Task: estimate the HSE06 on r2SCAN geometries result for an O atom (bonded to 3 Ga at 1.82 to 2.01 Å) in amorphous InGaZnO_x (In/Ga/Zn molar ratio 1/4/1) (quenched structure 7, no defects) (remark: such values missed their lab check; a learned potential made the glass).
Answer: C_Q (e²qQ/h) of ¹⁷O 5.16 MHz

Q: What does RPBE ΔSCF on r2SCAN+rVV10 geometries give for a C atom (bonded to H and 2 C, and to W of the surface; C-C 1.48 to 1.49 Å, C-surface W 2.22 Å) of intact adsorbed Mo(C6H6)2 on bare W(110) (coverage 0.88 per nm²) (remark: not checked against measurements; partly dissociated, with a bond stretched by over 18%)?
A: The core-level C 1s binding-energy shift (relative to C bonded to H, 2 C and Mo in gaseous Mo(C6H6)2, after adding the adsorbate-free surface's work function) is -1.54 eV.

Task: estimate the DFT-PBEsol result for Co35Ti65 with an amorphous structure (melt-quench structure, spins initialised parallel) (remark: a learned potential made the glass).
Answer: typical spacing between each cobalt atom and the closest other cobalt atom 2.52 angstrom, Co-to-closest-Ti separation (typ.) 2.33 angstrom and typical spacing between each titanium atom and the closest other titanium atom 2.71 angstrom

Task: estimate the hybrid DFT (HSE06) result for V_As with H added near the fully strained In0.5Ga0.5As/InP(001) interface (at a depth of 0.8 Å in the In0.5Ga0.5As from interface 1) (remark: one site in one model; one charge is only metastable; this method missed its lab check).
Answer: (+1/0) charge transition level above the VBM of In0.5Ga0.5As -0.15 eV, (0/-1) charge transition level above the VBM of In0.5Ga0.5As 0.84 eV and (-1/-2) charge transition level above the VBM of In0.5Ga0.5As 1.03 eV

Task: estimate the HSE06 ΔSCF on r2SCAN+rVV10 geometries result for a C atom (in C4H10Al; bonded to 3 H and C; one of 2 alike) of the adsorbed product of the step O-H* + AlEt3 → O-AlEt2* + C2H6 on ZrO2(001) (monoclinic, hydroxylated, bridging OH at 7.5 nm⁻²) (surface concentration Γ = 0.93 nm⁻²) (remark: its lab check passed, but had no case like this; the product may have lower forms).
Answer: C 1s BE (vs. E_vac of the adsorbate-free surface, one-point calibration to experiment) 289.21 eV

Task: estimate the r2SCAN+rVV10//rev-vdW-DF2 result for Ru(cymene)(tmm) adsorbed on Ru(0001) precovered with 10.1 H per nm² (1.59 nm² cell, cymene: p-cymene, tmm: trimethylenemethane) (remark: the same calculation in rev-vdW-DF2 missed its lab check on clean surfaces; the search may have missed a lower arrangement of the layer).
Answer: ΔE_ads relative to the clean surface (positive = weaker adsorption) 0.48 eV

Task: estimate the r2SCAN+rVV10 result for layered hexagonal ZnO, held flat, with Hf substituted on 4.17% of cation sites and 4.17% of cation sites left vacant for charge compensation (relaxed lattice parameters and positions (zero stress), one Zn44Hf2O48 SQS, no configurational averaging).
Answer: effective coordination number of Zn 4.3, mean interatomic distance from Zn to its bonded neighbors 2.019 angstrom, effective coordination number of Hf 4.5, mean interatomic distance from Hf to its bonded neighbors 2.002 angstrom, effective coordination number of O 4.2 and mean interatomic distance from O to its bonded neighbors 2.019 angstrom

Task: estimate the r2SCAN-D4/SMD//B3LYP-D4 result for the aqueous cleavage of the Si-O bond of Si(OSiH3)(OH)F-OSiH3 (a cluster model of SiO2) by water (helped by NH3) (3 further explicit waters, etchant at 1 mol/L, associative path) (remark: this method missed its lab check; the change with temperature is unreliable).
Answer: lg(k/s⁻¹) per bond from Eyring theory at 80 °C and c(etchant) = 1 mol/L 5.4

Task: estimate the optB86b-vdW on r2SCAN geometries result for Rh on the Ti site in TiSi2 [Cmcm, no. 63] (remark: not checked against measurements).
Answer: solution energy of Rh relative to bulk Rh and bulk Ti 1.86 eV

Task: estimate the r2SCAN ΔSCF on r2SCAN+rVV10 geometries result for a surface Ir atom (bonded to 9 Ir, and to Cl of the adsorbate; 1.3 Å below the adsorbate-free surface's top heavy atom; one of 3 alike) beside reacted MoOCl4 (split into Cl3MoO (on Ir and O) and Cl (on Ir)) on 0.25 ML O(fcc)/Ir(111)-(2×2) (surface concentration Γ = 0.98 nm⁻²) (remark: its lab check passed, but had no case like this; other products may be lower).
Answer: binding energy of the Ir 4f7/2 photoemission line (zero at the Fermi level, calibrated using one measured line) 60.55 eV, iridium 4f7/2 core-electron binding energy shift (ΔCEBE) from the same level in the substrate -0.26 eV, Ir 4f7/2 CLS in the initial-state approximation, relative to the substrate peak -0.25 eV and final-state (screening) contribution to the Ir 4f7/2 binding energy shift from the substrate line -0.01 eV

Q: What does PBE0-D3(BJ)/SMD//B3LYP-D4 give for the breaking of the Si-N bond by F⁻(aq) in silicon nitride modeled as the cluster SiF3-NHSiH3 (associative attack at 1 molar etchant, with 2 more water molecules included explicitly) (remark: this method missed its lab check; in ωB97M-V/SMD it lies below a neighboring minimum, so is no barrier from that side)?
A: The Gibbs free energy change ΔG on going from the separated reactants to the second TS (Si–O bond formation) at 25 °C is 0.1 kJ mol⁻¹.

Task: estimate the DFT (r2SCAN) result for V_Ni migration in Ni3Si [Pm-3m, no. 221] (native-atom diffusion, not impurity diffusion).
Answer: defect relaxation volume in the ground state -3.3 Å^3 and V_rel (saddle point) -1.1 Å^3

Q: What does r2SCAN on HSE06 geometries give for the In-Ta pair (In_Hf–Ta_Hf) in monoclinic HfO2 [P21/c, no. 14] (charge +1, spin 1/2, about C1 symmetry, nucleus: Ta with 7 O at 1.93 to 2.25 Å, part of the defect, 3.71 Å from the atom with the most spin) (remark: transition-metal guests' couplings missed their lab check; the isotropic part lacks core polarization; in a test radical the isotropic part was over 25% off the all-electron value)?
A: The A_dip(¹⁸¹Ta) (A∥ = A_iso + 2A_dip) is 0.37 MHz.

Q: What does HSE06 on r2SCAN geometries give for a Zn atom (bonded to 3 O and 1 H; to 4 O without the defect; 1.76 Å from the defect) at an O vacancy holding two H (charge 0; as two H on metals; the missing O was bonded to 1 Ga and 3 Zn; nearest metals Ga at 1.6 Å, Zn at 2.1 Å, Zn at 2.2 Å, Zn at 2.7 Å and Zn at 3.4 Å) in amorphous InGaZnO_x (In/Ga/Zn molar ratio 1/3/6) (remark: such values missed their lab check; a learned potential made the glass)?
A: The ⁶⁷Zn quadrupole coupling constant (C_Q) is -25.5 MHz.

Q: What does rev-vdW-DF2 give for the reaction Rh(cod)(Cp)* → Rh(Cp)* + cod* on Rh(111) precovered with 7.6 O per nm² (1.57 nm² cell, cod: 1,5-cyclooctadiene) (remark: the layer has a lower arrangement that the search missed; the saddle has no imaginary mode on a rigid slab; the search may have missed a lower arrangement of the layer; DFT didn't follow the whole path)?
A: The rhodium-carbon distance in the activated complex (bond being broken) is 2.23 angstrom, the net atomic Bader charges summed over the adsorbate in the transition state is 0.89 e and the zero-point energy correction to the forward activation energy is 0.03 eV.

Q: What does LAK with a full core hole on r2SCAN geometries give for an O atom (neighbours Ga at 1.81 Å (which has 3 O), Ga at 1.85 Å (4 O), Zn at 1.92 Å (3 O); 2.54 Å from the defect) at an O vacancy (charge 0; the missing O was bonded to 3 Ga and 1 Zn; nearest metals Ga at 1.6 Å, Ga at 1.7 Å, Ga at 2.1 Å, Zn at 2.4 Å and Ga at 3.1 Å) in amorphous Ga-Zn oxide (Ga:Zn = 1:2) (1 eV broadening, energy scale calibrated to ZnO's measured peak) (remark: not checked against measurements; a learned potential made the glass)?
A: The O K-edge XAS peak cross-section (1st of 5 peaks) is 1.03 Mb, the absolute height of the 2nd of 5 peaks in the oxygen K-edge absorption spectrum is 1.03 Mb, the O K-edge XAS peak height (absolute cross section, 3rd of 5 peaks) is 0.64 Mb, the σ_abs at the 4th of 5 O K-edge maxima is 0.44 Mb and the σ_abs at the 5th of 5 O K-edge maxima is 0.46 Mb.